DFT results

Compound; Space group; Case; Method; Result
monoclinic gallium oxide; -; -; TASK; excess of the minimum direct energy gap over E_g (DFT, TASK functional) 0.04 eV
LiBa3Pb3; C2/m; -; r2SCAN+rVV10; volume per atom 37.2 Å³ per atom
zinc-blende GeSi; -; start: r²SCAN, carriers: holes; G0W0 from r2SCAN; "m_h* (G0W0, lightest direction) 0.32 m₀; maximum directional hole effective mass (G₀W₀) 0.32 m₀; assured m*_DOS,h (G₀W₀) 0.56 m₀; p-type Fermi surface complexity factor N_v*K* from G0W0 2.3; assured hole Fermi-surface complexity factor N_v*K* at the G₀W₀ level 2.3"
Ba3Nd4O9; Cc, monoclinic; -; r²SCAN; "crystallographic density D_x 6.93 g/cm3; energy relative to competing phases 61 meV atom⁻¹"